{"formula": "disordered A1 (fcc) phase of Ag0.833Mg0.167", "xc": "DFT-r2SCAN", "average Bader charge on Ag [e]": -0.31, "average Bader charge on Mg [e]": 1.54}
{"formula": "ZrO2 with the monoclinic P21/c structure, Ag acceptors on 6.25% of the cation sublattice, O-site vacancies (4.69%) providing charge compensation", "case": "cell and ions relaxed to zero stress, single Zr30Ag2O61 SQS cell", "xc": "r2SCAN+rVV10", "Bader charge of Ag (average) [e]": 0.63, "Bader charge of Zr (average) [e]": 2.67, "Bader charge of O (average) [e]": -1.34}
{"formula": "a random fcc Ag0.833Zn0.167 alloy", "xc": "DFT-r2SCAN", "average Bader charge on Ag [e]": -0.06, "average Bader charge on Zn [e]": 0.28}
{"formula": "disordered A1 (fcc) phase of Ag0.833Al0.167", "xc": "DFT-r2SCAN", "average Bader charge on Ag [e]": -0.19, "average Bader charge on Al [e]": 0.95}